Computed values

formula  case  theory  remark  result
amorphous 1:3:2 indium-gallium-zinc oxide  O atom (bonded to 2 In and 1 Ga; 3.45 Å from the defect) at an O vacancy holding two H (charge +2; as one H on metal and a hydroxyl; the missing O was bonded to 2 In, 1 Ga and 1 Zn; nearest metals Ga at 1.7 Å, In at 2.2 Å, Zn at 2.6 Å, In at 2.7 Å and Ga at 3.7 Å)  r2SCAN  not checked against measurements; a learned potential made the glass; without the cell's charged background, about 0.2 eV higher per unit of positive charge; with the core hole its sign may differ  ΔE_B(O 1s, initial state) with respect to the pristine-film O average 0.02 eV; initial-state ΔBE(O 1s) vs. the same atom without the defect 0.04 eV
amorphous 1:3:6 indium-gallium-zinc oxide  O atom (bonded to 4 Zn; 3.40 Å from the defect) at interstitial H (charge -1; as H on metal; nearest metals Zn at 1.7 Å, In at 1.8 Å, In at 2.7 Å, Zn at 3.3 Å and In at 3.4 Å)  r2SCAN  not checked against measurements; a learned potential made the glass; usually not the lowest form at this charge; without the cell's charged background, about 0.2 eV higher per unit of positive charge; with the core hole its sign may differ  ΔE_B(O 1s, initial state) with respect to the pristine-film O average 0.30 eV; initial-state ΔBE(O 1s) vs. the same atom without the defect 0.26 eV
amorphous In-Ga-Zn oxide (In:Ga:Zn = 2:1:1)  O atom (bonded to 3 In; 3.18 Å from the defect) at interstitial H (charge -1; as H on metal; nearest metals Ga at 1.9 Å, In at 2.0 Å, Zn at 2.5 Å, In at 3.0 Å and In at 3.1 Å)  r2SCAN  not checked against measurements; a learned potential made the glass; usually not the lowest form at this charge; without the cell's charged background, about 0.2 eV higher per unit of positive charge; with the core hole its sign may differ  ΔE_B(O 1s, initial state) with respect to the pristine-film O average -0.60 eV; initial-state ΔBE(O 1s) vs. the same atom without the defect -0.05 eV
amorphous 3:1:1 indium-gallium-zinc oxide  O atom (bonded to 3 In and 1 Ga; to 3 In and 1 Zn without the defect; 3.85 Å from the defect) at an O vacancy holding one H (charge +1; as H on metal; the missing O was bonded to 1 In and 3 Zn; nearest metals Zn at 2.0 Å, Zn at 2.1 Å, Zn at 2.4 Å, In at 2.5 Å and In at 3.0 Å)  r2SCAN  not checked against measurements; a learned potential made the glass; without the cell's charged background, about 0.2 eV higher per unit of positive charge; with the core hole its sign may differ  ΔE_B(O 1s, initial state) with respect to the pristine-film O average -0.62 eV; initial-state ΔBE(O 1s) vs. the same atom without the defect 0.11 eV
amorphous Ga2O3  O atom (bonded to 3 Ga; 2.43 Å from the defect) at an O vacancy holding two H (charge +2; as one H on metal and a hydroxyl; the missing O was bonded to 3 Ga; nearest metals Ga at 1.8 Å, Ga at 1.9 Å, Ga at 2.4 Å, Ga at 3.1 Å and Ga at 3.5 Å)  r2SCAN  not checked against measurements; a learned potential made the glass; without the cell's charged background, about 0.2 eV higher per unit of positive charge; with the core hole its sign may differ  ΔE_B(O 1s, initial state) with respect to the pristine-film O average 0.48 eV; initial-state ΔBE(O 1s) vs. the same atom without the defect 0.37 eV
low-density amorphous structure of InGaZnO4 at 4.75 grams per cubic centimetre  O atom (bonded to 2 In and 1 Ga; to 3 In and 1 Ga without the defect; 3.30 Å from the defect) at an O vacancy holding two H (charge +2; as one H on metal and a hydroxyl; the missing O was bonded to 2 In, 1 Ga and 1 Zn; nearest metals Zn at 2.0 Å, Ga at 2.1 Å, In at 2.6 Å, In at 2.7 Å and Ga at 3.3 Å)  r2SCAN  not checked against measurements; a learned potential made the glass; without the cell's charged background, about 0.2 eV higher per unit of positive charge; with the core hole its sign may differ  ΔE_B(O 1s, initial state) with respect to the pristine-film O average -0.18 eV; initial-state ΔBE(O 1s) vs. the same atom without the defect 0.07 eV
amorphous 2:2:1 indium-gallium-zinc oxide  O atom (bonded to 1 In and 2 Ga; 2.77 Å from the defect) at interstitial H (charge -1; as H on metal; nearest metals In at 1.9 Å, In at 1.9 Å, Zn at 3.0 Å, Ga at 3.3 Å and In at 3.4 Å)  r2SCAN  not checked against measurements; a learned potential made the glass; usually not the lowest form at this charge; without the cell's charged background, about 0.2 eV higher per unit of positive charge; with the core hole its sign may differ  ΔE_B(O 1s, initial state) with respect to the pristine-film O average 0.24 eV; initial-state ΔBE(O 1s) vs. the same atom without the defect -0.21 eV
amorphous In-Ga-Zn oxide (In:Ga:Zn = 5:1:6)  O atom (bonded to 4 In; 3.10 Å from the defect) at an O vacancy holding two H (charge +2; as one H on metal and a hydroxyl; the missing O was bonded to 3 In; nearest metals In at 2.0 Å, In at 2.3 Å, In at 2.6 Å, In at 2.9 Å and In at 3.3 Å)  r2SCAN  not checked against measurements; a learned potential made the glass; without the cell's charged background, about 0.2 eV higher per unit of positive charge; with the core hole its sign may differ  ΔE_B(O 1s, initial state) with respect to the pristine-film O average 0.63 eV; initial-state ΔBE(O 1s) vs. the same atom without the defect 0.20 eV
amorphous 2:3:1 indium-gallium-zinc oxide  O atom (bonded to 1 In and 3 Ga; 3.35 Å from the defect) at interstitial H (charge +1; as a hydroxyl; nearest metals Ga at 2.4 Å, In at 2.4 Å, Zn at 2.5 Å, Ga at 2.6 Å and Ga at 2.9 Å)  r2SCAN  not checked against measurements; a learned potential made the glass; without the cell's charged background, about 0.2 eV higher per unit of positive charge; with the core hole its sign may differ  ΔE_B(O 1s, initial state) with respect to the pristine-film O average 0.73 eV; initial-state ΔBE(O 1s) vs. the same atom without the defect 0.10 eV
amorphous In-Zn oxide (In:Zn = 1:1)  O atom (bonded to 2 In and 2 Zn; 3.08 Å from the defect) at interstitial H (charge -1; as a hydroxyl; nearest metals In at 2.6 Å, In at 2.6 Å, Zn at 2.7 Å, In at 2.7 Å and In at 2.9 Å)  r2SCAN  not checked against measurements; a learned potential made the glass; it may ionize in a larger cell; metals trap two of the electrons, and in HSE06 such forms are almost never as stable as charge +1; without the cell's charged background, about 0.2 eV higher per unit of positive charge; with the core hole its sign may differ  ΔE_B(O 1s, initial state) with respect to the pristine-film O average -0.06 eV; initial-state ΔBE(O 1s) vs. the same atom without the defect -0.15 eV
amorphous In-Ga oxide (In:Ga = 3:1)  O atom (bonded to 2 In and 1 Ga; 3.58 Å from the defect) at interstitial H (charge +1; as a hydroxyl; nearest metals In at 2.6 Å, In at 2.7 Å, In at 2.8 Å, In at 2.9 Å and In at 3.0 Å)  r2SCAN  not checked against measurements; a learned potential made the glass; includes a lasting rearrangement of the glass; without the cell's charged background, about 0.2 eV higher per unit of positive charge; with the core hole its sign may differ  ΔE_B(O 1s, initial state) with respect to the pristine-film O average 0.04 eV; initial-state ΔBE(O 1s) vs. the same atom without the defect 0.00 eV
amorphous 1:1:2 indium-gallium-zinc oxide  O atom (bonded to 1 In and 2 Zn; 3.61 Å from the defect) at interstitial H (charge +1; as a hydroxyl; nearest metals In at 2.5 Å, In at 2.6 Å, Zn at 2.7 Å, In at 2.8 Å and Zn at 2.8 Å)  r2SCAN  not checked against measurements; a learned potential made the glass; without the cell's charged background, about 0.2 eV higher per unit of positive charge; with the core hole its sign may differ  ΔE_B(O 1s, initial state) with respect to the pristine-film O average -0.16 eV; initial-state ΔBE(O 1s) vs. the same atom without the defect 0.01 eV
a-GaZnO (Ga:Zn = 1:1)  O atom (bonded to 1 Ga and 2 Zn; 2.97 Å from the defect) (the lower in shift of 2 such) at an O vacancy holding one H (charge +1; as H on metal; the missing O was bonded to 2 Ga and 2 Zn; nearest metals Zn at 1.8 Å, Zn at 2.0 Å, Ga at 2.5 Å, Zn at 3.0 Å and Ga at 3.0 Å)  r2SCAN  not checked against measurements; a learned potential made the glass; without the cell's charged background, about 0.2 eV higher per unit of positive charge; with the core hole its sign may differ  ΔE_B(O 1s, initial state) with respect to the pristine-film O average -0.53 eV; initial-state ΔBE(O 1s) vs. the same atom without the defect 0.07 eV
amorphous 1:1:4 indium-gallium-zinc oxide  O atom (bonded to 1 In and 2 Zn; 3.57 Å from the defect) at interstitial H (charge -1; as H on metal; nearest metals Ga at 1.6 Å, Zn at 2.6 Å, Zn at 2.9 Å, Zn at 3.0 Å and Zn at 3.0 Å)  r2SCAN  not checked against measurements; a learned potential made the glass; usually not the lowest form at this charge; without the cell's charged background, about 0.2 eV higher per unit of positive charge; with the core hole its sign may differ  ΔE_B(O 1s, initial state) with respect to the pristine-film O average -0.54 eV; initial-state ΔBE(O 1s) vs. the same atom without the defect 0.08 eV
amorphous 4:2:3 indium-gallium-zinc oxide  O atom (bonded to 2 In, 1 Ga and 1 Zn; 3.51 Å from the defect) at an O vacancy holding one H (charge +1; as H on metal; the missing O was bonded to 1 In, 1 Ga and 2 Zn; nearest metals Zn at 1.9 Å, Zn at 2.0 Å, Ga at 2.9 Å, Ga at 3.0 Å and In at 3.7 Å)  r2SCAN  not checked against measurements; a learned potential made the glass; includes a lasting rearrangement of the glass; without the cell's charged background, about 0.2 eV higher per unit of positive charge; with the core hole its sign may differ  ΔE_B(O 1s, initial state) with respect to the pristine-film O average 0.44 eV; initial-state ΔBE(O 1s) vs. the same atom without the defect -0.03 eV
amorphous 3:1:2 indium-gallium-zinc oxide  O atom (bonded to 1 In and 3 Zn; 2.92 Å from the defect) at interstitial H (charge +1; as a hydroxyl; nearest metals Zn at 2.3 Å, Zn at 2.5 Å, Zn at 2.5 Å, In at 2.6 Å and In at 2.7 Å)  r2SCAN  not checked against measurements; a learned potential made the glass; without the cell's charged background, about 0.2 eV higher per unit of positive charge; with the core hole its sign may differ  ΔE_B(O 1s, initial state) with respect to the pristine-film O average 0.03 eV; initial-state ΔBE(O 1s) vs. the same atom without the defect 0.04 eV
a-InGaO (In:Ga = 1:1)  O atom (bonded to 4 In; 3.04 Å from the defect) at an O vacancy (charge +2; the missing O was bonded to 3 In; nearest metals In at 1.9 Å, In at 2.3 Å, In at 2.4 Å, In at 3.1 Å and Ga at 3.2 Å)  r2SCAN  not checked against measurements; a learned potential made the glass; without the cell's charged background, about 0.2 eV higher per unit of positive charge; with the core hole its sign may differ  ΔE_B(O 1s, initial state) with respect to the pristine-film O average 0.22 eV; initial-state ΔBE(O 1s) vs. the same atom without the defect 0.29 eV
a-InZnO (In:Zn = 2:1)  O atom (bonded to 4 In; 3.25 Å from the defect) at interstitial H (charge -1; as H on metal; nearest metals Zn at 1.7 Å, In at 2.0 Å, Zn at 2.7 Å, In at 2.8 Å and In at 3.2 Å)  r2SCAN  not checked against measurements; a learned potential made the glass; usually not the lowest form at this charge; without the cell's charged background, about 0.2 eV higher per unit of positive charge; with the core hole its sign may differ  ΔE_B(O 1s, initial state) with respect to the pristine-film O average -0.14 eV; initial-state ΔBE(O 1s) vs. the same atom without the defect 0.07 eV
amorphous 2:1:2 indium-gallium-zinc oxide  O atom (neighbours Zn at 1.97 Å (which has 4 O), Zn at 2.04 Å (5 O), In at 2.11 Å (5 O), In at 2.18 Å (6 O)), undefected host, quenched structure no. 4  r2SCAN  not checked against measurements; a learned potential made the glass  ΔE_B(O 1s, initial state) with respect to the pristine-film O average 0.15 eV
a-InZnO (In:Zn = 1:2)  O atom (bonded to 4 In; 2.78 Å from the defect) at an O vacancy holding one H (charge +1; as H on metal; the missing O was bonded to 1 In and 3 Zn; nearest metals Zn at 1.6 Å, Zn at 2.3 Å, In at 2.3 Å, Zn at 2.9 Å and Zn at 3.6 Å)  r2SCAN  not checked against measurements; a learned potential made the glass; includes a lasting rearrangement of the glass; without the cell's charged background, about 0.2 eV higher per unit of positive charge; with the core hole its sign may differ  ΔE_B(O 1s, initial state) with respect to the pristine-film O average -0.01 eV; initial-state ΔBE(O 1s) vs. the same atom without the defect -0.16 eV
amorphous In2O3  O atom (bonded to 4 In; 3.57 Å from the defect) at interstitial H (charge -1; as H on metal; nearest metals In at 1.9 Å, In at 2.0 Å, In at 2.9 Å, In at 3.0 Å and In at 3.2 Å)  r2SCAN  not checked against measurements; a learned potential made the glass; usually not the lowest form at this charge; without the cell's charged background, about 0.2 eV higher per unit of positive charge; with the core hole its sign may differ  ΔE_B(O 1s, initial state) with respect to the pristine-film O average 0.15 eV; initial-state ΔBE(O 1s) vs. the same atom without the defect -0.10 eV
amorphous 10:1:1 indium-gallium-zinc oxide  O atom (bonded to 3 In; to 4 In without the defect; 3.72 Å from the defect) at interstitial H (charge -1; as a hydroxyl; nearest metals In at 2.6 Å, Ga at 2.7 Å, In at 2.7 Å, In at 3.1 Å and Zn at 3.2 Å)  r2SCAN  not checked against measurements; a learned potential made the glass; metals trap two of the electrons, and in HSE06 such forms are almost never as stable as charge +1; includes a lasting rearrangement of the glass; without the cell's charged background, about 0.2 eV higher per unit of positive charge; with the core hole its sign may differ  ΔE_B(O 1s, initial state) with respect to the pristine-film O average -0.38 eV; initial-state ΔBE(O 1s) vs. the same atom without the defect -0.08 eV
a-GaZnO (Ga:Zn = 5:1)  O atom (bonded to 1 Ga and 2 Zn; to 1 Ga and 3 Zn without the defect; 3.02 Å from the defect) at an O vacancy holding one H (charge +1; as H on metal; the missing O was bonded to 2 Ga and 2 Zn; nearest metals Ga at 1.9 Å, Zn at 2.0 Å, Zn at 2.3 Å, Ga at 2.4 Å and Ga at 3.2 Å)  r2SCAN  not checked against measurements; a learned potential made the glass; without the cell's charged background, about 0.2 eV higher per unit of positive charge; with the core hole its sign may differ  ΔE_B(O 1s, initial state) with respect to the pristine-film O average -0.42 eV; initial-state ΔBE(O 1s) vs. the same atom without the defect 0.03 eV
a-InZnO (In:Zn = 1:5)  O atom (bonded to 1 In and 3 Zn; 2.78 Å from the defect) at an O vacancy (charge +2; the missing O was bonded to 4 Zn; nearest metals Zn at 2.0 Å, Zn at 2.4 Å, Zn at 2.4 Å, Zn at 2.5 Å and Zn at 3.2 Å)  r2SCAN  not checked against measurements; a learned potential made the glass; includes a lasting rearrangement of the glass; without the cell's charged background, about 0.2 eV higher per unit of positive charge; with the core hole its sign may differ  ΔE_B(O 1s, initial state) with respect to the pristine-film O average 0.50 eV; initial-state ΔBE(O 1s) vs. the same atom without the defect 0.31 eV